monoclinic In4Ga3AlN8 (space group Pm, no. 6), -2% biaxial strain in the (001) plane by PBE => distance from aluminum to the furthest atom in its first coordination sphere 1.939 Å, strain perpendicular to the (001) plane 1.650 %